With DFT-r2SCAN, we obtain for Zr$_{3}$CN$_{2}$ (space group P$\bar{3}$m1) a nearest neighbours (Zr–N) of 2.29 Å and a nearest neighbours (Zr–C) of 2.31 Å. With DFT-r2SCAN, we obtain for LaMnOSe$_{2}$ (space group C2/m) (at a temperature of 300 K) a frequency below which heat is carried (50%) of 61 cm-1 and a frequency below which heat is carried (90%) of 130 cm-1. With r2SCAN+rVV10, we obtain for CsGd$_{2}$Ag$_{3}$Se$_{5}$ (space group Cmcm) a rms displacement at 298 K (Gd, a) of 0.094 Å, a rms displacement at 298 K (Gd, b) of 0.105 Å, a rms displacement at 298 K (Gd, c) of 0.092 Å, a rms displacement at 298 K (Se, a) of 0.103 Å, a rms displacement at 298 K (Se, b) of 0.102 Å and a rms displacement at 298 K (Se, c) of 0.100 Å. Calculations on electron carriers in AgRhSe$_{2}$ (space group R$\bar{3}$m) with r2SCAN + SOC (remark: The undoped crystal's own electrons and holes change the coefficient by 10 μV/K or more up to 10¹⁹ per cm³ at 600 K and up to 10²⁰ at 900 K, and the second set's often at heavier doping and lower temperature too. Those values hang on the gap, and on giving electrons and holes the same relaxation time. r2SCAN usually makes a gap too narrow. HSE06 gives these bands a gap of 0.70 eV) yield a Seebeck coefficient at 900 K (doping 1e+18 per cm³) of -231 μV/K, a Seebeck coefficient at 900 K (doping 1e+19 per cm³) of -242 μV/K, a Seebeck coefficient at 900 K (doping 1e+20 per cm³) of -224 μV/K and a Seebeck coefficient at 900 K (doping 1e+21 per cm³) of -95 μV/K. With r2SCAN + SOC, we obtain for ZnWN2 (space group P63mc) (remark: The undoped crystal's own electrons and holes change the coefficient by 10 μV/K or more up to 10¹⁹ per cm³ at 300 K, up to 10²⁰ at 600 K and up to 10²⁰ at 900 K, and the second set's often at heavier doping and lower temperature too. Those values, of which some even have their sign reversed, hang on the overlap, and on giving electrons and holes the same relaxation time. r2SCAN can close a real gap. HSE06 gives these bands a gap of 0.35 eV) a undoped Seebeck coefficient with scattering by density of states (300 K) of 31 μV/K, a undoped Seebeck coefficient with scattering by density of states (600 K) of 38 μV/K and a undoped Seebeck coefficient with scattering by density of states (900 K) of 45 μV/K. Calculations on La2SnSe4 (space group C2/m) with DFT-HSE06 yield an electronic permittivity of 7.85, a refractive index of 2.80, a birefringence of 0.250, a reflectance below the gap of 0.225 and an electronic polarisability of 37.3 Å³ per formula unit. Calculations on electrons in ReNCl4 (space group I4) with r2SCAN + SOC (remark: The undoped crystal's own electrons and holes change the coefficient by 10 μV/K or more up to 10¹⁹ per cm³ at 900 K, and the second set's often at heavier doping and lower temperature too. Those values hang on the gap, and on giving electrons and holes the same relaxation time. r2SCAN usually makes a gap too narrow. HSE06 gives these bands a gap of 1.87 eV) yield a Seebeck coefficient at 900 K (doping 1e+18 per cm³) of -306 μV/K, a Seebeck coefficient at 900 K (doping 1e+19 per cm³) of -524 μV/K, a Seebeck coefficient at 900 K (doping 1e+20 per cm³) of -339 μV/K and a Seebeck coefficient at 900 K (doping 1e+21 per cm³) of -148 μV/K. Calculations on L10 FePd (space group P4/mmm) with DFT-r2SCAN yield a nearest neighbours (Fe–Pd) of 2.68 Å.